r²SCAN on HSE06 geometries run on α-gallium mononitride, F–F complex (F(N)–F(N)), charge +1, spin 1/2, about C1 symmetry, nucleus: Ga with 1 F at 1.88 Å, 2 N at 1.92 to 1.93 Å and 1 Ga at 2.51 Å, 3.19 Å from the atom with the most spin (remark: this charge is never the stable one) finished: ⁶⁹Ga quadrupolar coupling constant CQ = 47.2 MHz, net spin within the atom's Voronoi cell = 0.160 electrons